Simulation summary

NbNi2Si3 (space group P-4m2, tetragonal), in the VNi2Si3 lattice by HISS (remark: without LO-TO splitting) → highest-frequency Γ mode without LO–TO splitting 433 1/cm
MnBeZn2O4 (space group I-42m, tetragonal), under uniaxial strain of -1.6% in the [110] direction by DFT (PBEsol) → minimum optical phonon frequency ω_min at the Γ point (imaginary modes negative) 130.5 1/cm
Fr2RbBiH2F4 (space group I4/mmm) by r2SCANh → volume per atom 23.8 Å³ per atom
ScTiMn4 (space group F-43m, cubic) by PET-OMat-S (machine-learned potential) → minimum optical phonon frequency ω_min at the Γ point (imaginary modes negative) 166.2 1/cm
FeSi (space group Pm-3m), +2% biaxial strain in the (110) plane, other dimensions held by hybrid DFT (HSE06) (remark: doubtful: the average over energy may be far from the value at the Fermi level itself, and can even change the other way) → DOS within ~0.2 eV of EF 0.050 states/eV per atom
Ca2Cu2Sn (space group Cmmm, orthorhombic), in the Y2Cu2Sn lattice by hybrid DFT (HSE06) → minimum optical phonon frequency ω_min at the Γ point (imaginary modes negative) 90.43 1/cm
Ni2CuAl (space group I4/mmm, tetragonal) by hybrid DFT (HSE06) → K0 174 GPa
BaSeWO6 (space group P3, trigonal) by MS0 → harmonic mean of the directional hole effective masses 6.094 m0